{"formula": "MgPd3Au2 intermetallic", "sg": "P-62m", "xc": "DFT-r2SCAN", "remark": "metallic, and in good metals electrons carry most of the heat", "bulk over shear modulus": 3.37, "longitudinal sound speed [km/s]": 4.01, "transverse sound speed [km/s]": 1.85, "mean sound speed [km/s]": 2.08, "Debye temperature [K]": 246, "minimum lattice thermal conductivity [W/(m K)]": 0.68}
{"formula": "NbVMnNi9 intermetallic", "sg": "R3m", "xc": "DFT-r2SCAN", "plasma frequency [eV]": 1.99, "rms Fermi velocity [×10⁵ m/s]": 2.01, "resistivity times mean free path [×10⁻¹⁶ Ω m²]": 37.9, "lowest plasma frequency [eV]": 1.57, "highest plasma frequency [eV]": 2.17, "resistivity times mean free path along best axis [×10⁻¹⁶ Ω m²]": 32.7}
{"formula": "barium palladium arsenide BaPdAs", "sg": "P6_3/mmc", "xc": "r2SCAN+rVV10", "colour CIELAB (L*)": 73, "colour CIELAB (a*)": -4, "colour CIELAB (b*)": 7, "colour CIELAB (C*)": 8}
{"formula": "LaPdZn3 intermetallic", "sg": "P6_3/mmc", "xc": "DFT-r2SCAN", "volume [Å³ per atom]": 19.4}